Computed values

formula  symmetry  case  method  remark  result
plutonium hexaboride  P4/mmm, #123  -  PBEsol  -  elastic Debye temperature 567.8 K
AgLuTe2  R-3m  -  TASK  -  electron effective mass 0.32 m_e
Zr3GeAs  Cmcm, #63  -  PBEsol  without LO-TO splitting  highest zone-center phonon 351 cm-1
FeNi6Ge  P4/mmm, #123  +1.6% uniaxial strain along [001]  SCAN  -  magnetic moment 0.79 μB/atom
Cu3Sn  I4/mmm, #139  -  HISS  -  density of states within about 0.2 eV of the Fermi level 0.159 states/eV per atom; mean Fermi velocity 12.66 10⁵ m/s
Mg2NiGaO6  R3, #146  -0.5% biaxial strain in the (0001) plane  MACE-MPA-0 (machine-learned potential)  -  energy relative to the unstrained cell 0.394 meV/atom; mean in-plane stress, positive in tension -1.278 GPa
Ti3Co2RuSi3  Amm2, #38  -  MS2  doubtful: the average over energy may be far from the value at the Fermi level itself, and can even change the other way  density of states within about 0.2 eV of the Fermi level 0.528 states/eV per atom
Hf2ZnAl  P4/mmm, #123  -  HISS+SOC  -  density of states within about 0.2 eV of the Fermi level 0.691 states/eV per atom; mean Fermi velocity 3.784 10⁵ m/s
MnFe3B4  C2/c, #15  -  HISS  -  magnetic moment 1.26 μB/atom
Ir2NiCu2Al5  Cm, #8  -1.5% biaxial strain in the (010) plane  HSE06  -  density of states within about 0.2 eV of the Fermi level 0.317 states/eV per atom
LuAlH4F2  I4/mmm  -  PBEsol  -  formation energy -1.31 eV/atom
BaSb3  P2_1/c, #14  at 8 GPa  PBEsol  -  volume 26.8 Å³/atom